DFT results

crystalline InGaZnO4 (R3m) at a substitutional Ti doping level of 3.1×10²¹/cm³ (Zn-site fraction 25%), crystal with separate Ga and Zn layers, neutral dopants in a periodic supercell, undoped r2SCAN lattice parameters, Cs site symmetry, without SOC by HSE06 on r2SCAN geometries (remark: not checked against measurements; another form is close in energy, and other methods may prefer it; the valence band edge is ill-defined) → mean energy of the lowest majority-spin Ti d level in the conduction band above the valence band edge 2.84 eV, bottom of the lowest-lying majority-spin titanium d band in the conduction band above the valence-band edge 2.80 eV, E_top(lowest majority-spin Ti d, CB) − E_VBM 2.89 eV, fractional occupation of the lowest-energy majority-spin Ti d level in the CB 100 %, localization on Ti of the lowest majority-spin Ti d level in the CB 85 %
β-Ga2O3 (C2/m) containing Ti_Ga defects at 6.3×10²⁰ cm⁻³ (1.67% of all Ga sites), uncharged dopants in a regular array, each next to 6 oxygen atoms, r2SCAN lattice as before doping, SOC ignored by DFT (r2SCAN) (remark: not checked against measurements; dopant states pin the Fermi level, so the carrier count is an estimate) → mean energy of the lowest majority-spin Ti d level in the conduction band above the valence band edge 3.32 eV, bottom of the lowest-lying majority-spin titanium d band in the conduction band above the valence-band edge 3.32 eV, E_top(lowest majority-spin Ti d, CB) − E_VBM 3.33 eV, fractional occupation of the lowest-energy majority-spin Ti d level in the CB 89 %, localization on Ti of the lowest majority-spin Ti d level in the CB 88 %